Formula & Symmetry & Theory & Electrons per atom (filled shells, Zn 3d) & Band centre from the Fermi level (filled shells, Zn 3d) [eV] & Electrons per atom (filled shells, In 5s) & Band centre from the Fermi level (filled shells, In 5s) [eV] & Electrons per atom (filled shells, In 5p) & Band centre from the Fermi level (filled shells, In 5p) [eV] \\
\hline
tetragonal ordered ZnIn0.5Ga4.5 & I4_1/amd, No. 141 & r2SCAN & 9.9 & -7.84 & 1.5 & -3.75 & 1.2 & -4.15 \\